Task: estimate the r2SCAN result for C1 N1 Nb2 Ru2 in No. 44.
Answer: electronic density of states near the Fermi level (within about 0.2 eV) 0.744 states/eV per atom, Drude ħω_p (rms average over x, y and z) 3.081 eV and ρ0λ averaged over transport directions 13.00 10⁻¹⁶ Ω m²

Task: estimate the HSE06 result for Mo2 Ru3 Ti1 in No. 123 (on the lattice of TiTa2Ru3).
Answer: electronic density of states near the Fermi level (within about 0.2 eV) 0.881 states/eV per atom